First-principles data

transition-state theory on rev-vdW-DF2//r2SCAN+rVV10 (no better than guessing on published processes) predicts that the initial uptake of MoO2Cl2 with no inhibitor on bare Cu(110) versus amorphous HfO2 with 6.7 OH per nm² (precursor at 10 Pa) (remark: this method missed its lab check on sticking probabilities; first steps on ideal surfaces, not a film's selectivity; one patch of a glass that a learned potential made; this approach missed its lab check on selectivity; uptake on Cu(110) may be too high) has an orders of magnitude by which uptake on Cu(110) is faster than on HfO2 at 250 °C of 0.0.